r2SCAN run on orthorhombic V₄SiN₃ (space group Cmcm) finished: total magnetic moment per atom = 0.00 μB/atom
r2SCAN run on CdAlSbTe (space group Pmm2), temperature: 300, grain: 20 finished: κL along c at 300 K (r2SCAN-BTE) = 4.85 W m⁻¹ K⁻¹